DFT results

Calculations on the neutral aluminum vacancy (V$_{\mathrm{Al}}$) (next to 5 Al, 5 Co and 4 Ru) in tetragonal RuCo$_3$CuAl$_3$ [P4mm] (32-site supercell, all Δμ = 0 relative to the elemental phases) with r²SCAN+rVV10 (remark: doubtful: it includes the strain energy of another functional's geometry) yield a formation energy of 4.03 eV.
With DFT (PBEsol), we obtain for the neutral niobium vacancy (V$_{\mathrm{Nb}}$) (next to 7 Nb and 1 Ta) in monoclinic Ta$_3$Nb$_8$ [C2/m] (33-atom supercell, Ta-rich conditions) a formation energy of 3.02 eV.
Calculations on neutral germanium on the silicon site (Ge$_{\mathrm{Si}}$) in orthorhombic ordered Sn$_{0.375}$Si$_{0.125}$Ge$_{0.5}$ [Amm2] (32-site supercell, all Δμ = 0 relative to the elemental phases) with r²SCAN+D3(BJ) yield a formation energy of -0.21 eV.
With MACE-MPA-0 (machine-learned potential), we obtain for a neutral Mg vacancy in MgRh2Al [Fm-3m] (32-atom cell, from the pure elements) a formation energy of 2.69 eV.